Calculated properties

1. film of NaCl-type NdS(100) on cubic CdSe(100): r2SCAN+rVV10 (remark: this method failed a lab check: work of separation) interfacial work of separation 0.83 J/m²
2. rhombohedral perovskite-structured LaAlO3(10−10) covered by Ni(111): r2SCAN+rVV10 (remark: this method failed a lab check: a work of adhesion's change between two substrates) interfacial work of separation 1.29 J/m², W_adh (upper limit 2 × metal surface energy) 1.29 J/m², angle of contact 118 degrees